Calculated properties

α-cristobalite SiO2(101) with 4.9 single silanols per nm², band of the Si-O stretch of OH bonded to Si (mixed with the bend of OH bonded to Si; motion of the slab's own bonds; 6 modes per cell) at the reacting site before the step La-O-H* + HfCl4 → La-O-HfCl3* + HCl (earlier: LaCp3 binds at O-H and loses Cp as CpH, then H2O replaces the grafted group's Cp with OH, releasing CpH (twice)), 1.6 nm² cell by r2SCAN+rVV10 (remark: such values missed their lab check in r2SCAN+rVV10; other bonds also changed, which the equation doesn't show) => harmonic wavenumber of the band's lowest mode 864 cm-1, harmonic wavenumber of the band's highest mode 924 cm-1, harmonic wavenumber (as seen by a field normal to the surface) 920 cm-1, harmonic wavenumber (as seen by a field parallel to the surface) 876 cm-1